compound & symmetry & theory & calculated electronic band gap [eV] \\
\hline
CaMgZr$_{12}$O$_{26}$ & R$\bar{3}$, No. 148 & r2SCAN+rVV10 & 4.27 \\
niningerite (MgS) & - & hybrid DFT (HSE06) & 3.82 \\
Mg$_4$W$_3$Mo$_2$N$_{10}$H$_2$ & P6$_3$/mmc, No. 194 & hybrid DFT (HSE06) & 0.89 \\
CuSiB6 & Cmce & hybrid DFT (HSE06) & 1.53 \\
ZnTeO3 & Pnma & DD-r2SCANH with spin-orbit coupling & 5.04 \\
Gd$_7$AlNbV$_7$O$_{32}$ & Cm, No. 8 & hybrid DFT (HSE06) & 3.77 \\
Mg$_4$Ta$_5$C$_8$ & Immm, No. 71 & DFT (r2SCAN) & 0.00 \\
Co7Ir3 & Amm2 & DFT (r2SCAN) & 0.00 \\
RbAcS2 & R-3m & hybrid DFT (HSE06) & 3.75 \\
Zr4N5 & Cmcm & DFT (r2SCAN) & 0.00 \\
Ba$_2$PbHf$_2$O$_7$ & P4/nmm, No. 129 & DFT (r2SCAN) & 3.12 \\
ScAl2AsTe3 & P3m1 & hybrid DFT (HSE06) & 0.88 \\
TlInP$_2$ & I$\bar{4}$2d, No. 122 & hybrid DFT (HSE06) & 0.41 \\
LaTaO$_4$ & Cmc2$_1$, No. 36 & hybrid DFT (HSE06) & 4.94 \\
Ba$_8$MnFe$_3$S$_{16}$ & Pm, No. 6 & hybrid DFT (HSE06) & 0.00 \\
Al$_2$Si$_2$O$_7$ & C2/c, No. 15 & hybrid DFT (HSE06) & 7.19 \\